{"compound": "CuNb2MoCo8", "space_group": "P-4m2", "method": "MACE-MPA-0 (machine-learned potential)", "G_Hill [GPa]": 77.77, "modulus of elasticity (Hill average) [GPa]": 207.2, "elastic constant C11 [GPa]": 313.1, "elastic constant C12 [GPa]": 140.5, "elastic constant C13 [GPa]": 162.7, "elastic constant C33 [GPa]": 290.2}